First-principles data

1. near-interface trivalent silicon (two Si back bonds, one O back bond), HfSiO4 on Si(001), 0.7 Å into the Si from interface 1, the upper (001) face of Si against HfSiO4, total charge 0, reaction: Si• + HF → Si-F + H: hybrid DFT (HSE06) (remark: one path at one site in one model; the released atom ends up bonded, not free; not checked against measurements) energy change from the isolated neutral dangling bond and gaseous HF to the initial state -0.13 eV, ETS relative to neutral DB + HF(g) 0.86 eV, energy of the reaction-path end point relative to the neutral dangling bond and HF at infinite separation -0.93 eV